ZnTi(BO$_{3}$)$_{2}$ (space group R$\bar{3}$, #148)
functional: r2SCAN+rVV10
formation energy: -2.7 eV/atom

BaSn2(BO3)2 (space group P-3)
functional: r²SCAN
formation energy: -2.3 eV/atom

KCaTaS$_{4}$ (space group Pnma, #62)
functional: r2SCAN+rVV10
formation energy: -1.6 eV/atom

CaPbTi$_{2}$O$_{6}$ (space group Amm2, #38)
functional: r2SCAN+rVV10
formation energy: -3.0 eV/atom

Nb2TcBe (space group Fm-3m)
functional: r²SCAN
formation energy: 0.0 eV/atom

Bi$_{2}$MgTe$_{4}$ (space group R$\bar{3}$m, #166)
functional: r2SCAN+rVV10
formation energy: -0.5 eV/atom

CoGa$_{10}$ (space group P4/mmm, #123)
functional: r²SCAN
formation energy: 0.1 eV/atom

ZrOs2 (space group Fd-3m)
functional: r²SCAN
formation energy: -0.4 eV/atom

Zn(ClO$_{4}$)$_{2}$ (space group P2$_{1}$/c, #14)
functional: r2SCAN+rVV10
formation energy: -0.3 eV/atom
experiment: Zn(ClO4)2 (phase not stated): formation enthalpy -247.86 kJ/mol (298 K, solution calorimetry)

Ba2SrMoO6 (space group Fm-3m)
functional: HSE
formation energy: -2.6 eV/atom

SnO (space group P2$_{1}$3, #198)
functional: HSE
formation energy: -1.1 eV/atom
experiment: SnO (tetragonal, P4/nmm): formation enthalpy -286 kJ/mol, or -1.48 eV/atom

Zn$_{4}$TiSnO$_{8}$ (space group Pmc2$_{1}$, #26)
functional: r²SCAN
formation energy: -2.0 eV/atom